Calculated properties

Task: estimate the HSEsol result for the (0001) surface of Au3In3Sb (R-3) (11.2 Å film) (remark: doubtful: it includes the strain energy of another functional's geometry).
Answer: surface energy 0.5 J/m²

Task: estimate the PET-OMAD-S (machine-learned potential) result for irarsite (IrAsS) (P213).
Answer: bulk modulus 167 GPa

Q: What does HSE06 give for the (101) surface of intermetallic AuAg5 (P4/mmm, tetragonal) (11.2-Å-thick slab) (remark: doubtful: it includes the strain energy of another functional's geometry)?
A: The surface energy is 0.9 J/m².

Task: estimate the PBEsol+D3(BJ) result for an isolated sheet of cadmium iodide (CdI2) (P-3m1, trigonal) (1L).
Answer: electron affinity 3.9 eV

Task: estimate the r2SCAN+SOC result for the (110) surface of Sc2RuIr (Fm-3m) (6.7 Å film).
Answer: density of states within about 0.2 eV of the Fermi level 0.942 states/eV per atom

Task: estimate the mBEEF result for the Ge_Si defect (site 1 of 2) in hafnium molybdenum platinum silicide (Hf2MoPtSi2) (Pmc2_1, orthorhombic) (1 of 8 replaced).
Answer: density of states within about 0.4 eV of the Fermi level 0.581 states/eV per atom

Task: estimate the PBEsol result for a (001) surface slab of intermetallic Ti2Co (≈10-Å-thick layer, film plane {100} in the underlying cubic frame, outermost Ti exchanged for V).
Answer: spin polarisation near the Fermi level 37.98 %

Task: estimate the HISS result for the (11-20) surface of ordered Hg0.8Zn0.2Se0.4Te0.6 (R3m, rhombohedral) (8.9-Å-thick slab).
Answer: theoretical band gap 1.7 eV

Q: What does HSE06 give for Al substituting for Ga in Sc3Rh4Ga (R-3m) (1 in 4)?
A: The density of states within about 0.4 eV of the Fermi level is 0.193 states/eV per atom.

Q: What does r2SCAN+SOC give for TaPd (P4/nmm)?
A: The density of states within about 0.2 eV of the Fermi level is 0.520 states/eV per atom and the mean Fermi velocity is 4.917 10⁵ m/s.

Q: What does PBEsol+DMFT give for a (10-10) film of Sc2Co3Al (about 9 Å thick (on the ordered crystal's own axes), with Ni for the outermost Co)?
A: The largest lasting moment of a d shell in the paramagnet is 0.267 μB, the largest instantaneous moment of a d shell is 1.434 μB and the mass enhancement of the quasiparticles is 1.370.

Q: What does mBEEF give for Pb substituting for Pt (11-fold site) in Pt2Si (P31m) (1 in 18) (remark: doubtful: it includes the strain energy of another functional's geometry)?
A: The substitution energy is 2.7 eV.